Within r2SCAN meta-GGA, rubidium hydroselenide (space group P21/m, No. 11) is found to have a volume per atom of 29 Å^3/atom.

NaAu(CN)2 (space group R-3m) was studied in HSE06, on the structure from r²SCAN, of the electrons alone, at long wavelengths, where its HSE06 birefringence equals 0.060 and its n_HSE06 equals 1.794.

tin(IV) dichloride difluoride (space group Cmce, No. 64) was studied in r²SCAN+rVV10, where its maximum phonon frequency ω_max at the Gamma point (no NAC) equals 521 cm^-1, its wavenumber of the most intense Raman band in the 120–400 cm⁻¹ region equals 361 cm^-1, its scattering efficiency S of the strongest band at Raman shifts from 120 to 400 cm⁻¹ equals 406.4 10⁻⁹ per cm and steradian, its total Raman efficiency S_tot in the 120–400 cm⁻¹ window without LO lines equals 426.8 10⁻⁹ per cm and steradian and its peak area of the strongest Raman mode in the 120–400 cm⁻¹ region normalized to the area of the entire spectrum equals 55 %.

InSiSe3 (space group R-3, No. 148) was studied in r²SCAN+rVV10, where its theoretical Kane energy parameter of the lowest vertical band-to-band transition equals 0.00 eV and its theoretical offset of the absorption edge above E_g equals 0.70 eV.